Simulation summary

* dissociation of adsorbed Al(N(CH3)2)3I into adsorbed Al(N(CH3)2)3 and adsorbed I on Al-terminated D0₂₃-ZrAl3(110): rev-vdW-DF2 Al-I distance in the transition state (breaking bond) 3.38 Å, magnitude of the transition state's imaginary frequency (rigid slab) 43 cm-1, net Bader charge on the adsorbate in the transition state -1.21 e, zero-point correction to the forward barrier -0.02 eV